Simulation summary

clean Co(0001), surface Co atom (bonded to 9 Co, and to S of the adsorbate; 0.1 Å above the adsorbate-free surface's top heavy atom; one of 2 alike) beside intact adsorbed EtSH, adsorbed at a surface density of 1.19 × 10¹⁴ per cm²; r2SCAN on r2SCAN+rVV10 geometries (remark: at best metastable, as a reacted form is lower); Q_Bader of Co (ground state): 0.03 e; Bader charge of Co with the core hole (hole charge included): -0.05 e; Co atomic spin moment (ground state): 1.63 μB; local spin magnetic moment on Co in the core-hole state: 0.42 μB